First-principles data

Within HSE06, an O vacancy with added N near the interface of amorphous Al2O3 on amorphous InGaZnO4 (0.2 Å into the amorphous InGaZnO4 from interface 1) (remark: one site in one model; the defect moves or rebonds away from this site; its depth differs with its charge) is found to have an intrinsic atomic orbital (IAO) charge of the N atom (charge state +4) of -0.04 e.